First-principles data

r2SCAN gives Sr substituting for Ti in B2 TiRu (Pm-3m) (1 in 16) a density of states within about 0.4 eV of the Fermi level of 0.288 states/eV per atom.

LAK gives Hf substituting for Nb (site 3 of 6) in Nb2AsP (Cm) (5.56% Hf) (remark: doubtful: the k-mesh, or the interpolation on it, may be too coarse) a density of states within about 0.4 eV of the Fermi level of 0.289 states/eV per atom.

PBEsol predicts that chalcopyrite CuGaSe2 (I-42d) has a formation energy of -0.46 eV/atom. In the lab, it shows a formation enthalpy of -316.6 kJ/mol.

HISS gives a neutral scandium vacancy defect (Vac_Sc) (10-fold site) in rhombohedral NiSc7I12 (R-3, No. 148) (40-atom simulation cell) (remark: doubtful) a computed widest gap near the Fermi level of 1.184 eV.

r2SCAN predicts that cubic Ir7Ru (Fm-3m, No. 225) has a density of states within about 0.4 eV of the Fermi level of 0.913 states/eV per atom.

optB88-vdW gives a thin (0001)-oriented layer of Co3V (~14 Å thick) (remark: doubtful) a work function of 4.97 eV.

HISS+SOC predicts that a (110) film of InGaAs2 (about 8 Å thick) has an ionization energy of 5.54 eV.

HSE06+D3 predicts that a free-standing 2D crystal of monoclinic Mo2WS4Te2 (Cm, No. 8) (1-layer) has an ionization energy of 5.61 eV.

LDA predicts that phosphorus-site silicon (Si_P) in monoclinic SnZnPSb (Cc, No. 9) (dopant: Si, 10%) has a computed gap between filled and empty levels of 0.000 eV.

HSE12 gives molybdenum-site iron (Fe_Mo) in tetragonal vanadyl molybdate (P4/n, No. 85) (1 out of 4) a net spin moment of the cell of 4 μB and a largest spin moment on one atom of 3.881 μB.

r²SCAN+rVV10 predicts that a (110) slab of cubic PtFeTiLi (F-43m, No. 216) (6.2 Å thick) (remark: doubtful) has a net magnetic moment of 0.39 μB/atom.

r2SCAN predicts that tetragonal ZnTi (P4/mmm, No. 123) has a density of states within about 0.4 eV of the Fermi level of 0.940 states/eV per atom.

mTASK predicts that silicon-site aluminum (Al_Si) in monoclinic ZrCaSi2O7 (C2, No. 5) (1 out of 6) has a net spin moment of the cell of 1 μB and a largest spin moment on one atom of 0.693 μB.

r2SCAN predicts that a (0001) slab of hexagonal Mo3RbSe3 (P63/m, No. 176) (6.7 Å thick) has a mean distance to the nearest neighbour of 2.675 Å, a distance between the film's outermost nuclei of 4.585 Å and a shortest distance between two atoms of 2.447 Å.

HSE06 predicts that niobium-site bismuth (Bi_Nb) (site 3 of 3) in tetragonal Nb7BaO9 (P4/mmm, No. 123) (1 out of 14) has a density of states within about 0.4 eV of the Fermi level of 0.171 states/eV per atom.

r²SCAN+D3(BJ) predicts that HfSSe (C2/c) has a computed band gap of 1.07 eV.

MGGAC gives niobium-site zirconium (Zr_Nb) in tetragonal Mo5Nb2Ta (I4/mmm, No. 139) (1 out of 8) a density of states within about 0.4 eV of the Fermi level of 0.605 states/eV per atom.

HSE06 gives a neutral fluorine vacancy defect (Vac_F) in trigonal manganese(II) fluorosulfate (P-3, No. 147) (relative to the pure elements, supercell of 33 atoms) (remark: doubtful: it includes the strain energy of another functional's geometry) a formation energy of 3.90 eV.

PBEsol gives TiIrCoAl (P4mm) a formation energy of -0.73 eV/atom.

HSE06 gives neutral interstitial hafnium (Hf_i) in rhombohedral ZrHf2Sc2 (R-3m, No. 166) (relative to the pure elements, supercell of 35 atoms) (remark: doubtful: it includes the strain energy of another functional's geometry) a formation energy of 2.60 eV.

r2SCAN predicts that a (010) slab of orthorhombic InAu3Y3Mg2 (Amm2, No. 38) (6.5 Å thick) has a surface energy of 1.40 J/m2.

HSE06 predicts that hexagonal Co3Ti2Ge (P63/mmc, No. 194) (remark: doubtful: it includes the strain energy of another functional's geometry) has a formation energy of -0.12 eV/atom.

HSE06 predicts that a (110) slab of tetragonal vanadium nitride (I41md, No. 109) (4.7 Å thick) has an electron affinity of 2.74 eV.

r2SCAN predicts that a neutral Al vacancy (next to 8 Al and 4 Mo) in Mo4NiCuAl10 (Pmmm) (32-atom cell) has a density of states within about 0.4 eV of the Fermi level of 0.490 states/eV per atom, a spin polarisation near the Fermi level of -38.44 %, a net spin moment of the cell of 3.599 μB and a largest spin moment on one atom of 0.892 μB.